First-principles data

1. orthorhombic NiGe (space group Pnma), (010) face, 5.2 Å thick film: PET-OMat-S (machine-learned potential) surface energy σ 1.33 J/m^2
2. TaNb2C3 (space group I4/mmm): SCAN average DOS within approximately ±0.2 eV of the Fermi level 0.292 states/eV per atom